DFT results

formula; symmetry; method; result
GdFe2Si2; I4/mmm; DFT-r2SCAN; "real permittivity ε′ at 633 nm 2.5; imaginary part of the dielectric constant at a wavelength of 633 nm 16"
Pd5PtSe12; C2/m; r²SCAN+rVV10; electronic density of states N(E_F) with SO coupling 0.30 per eV per atom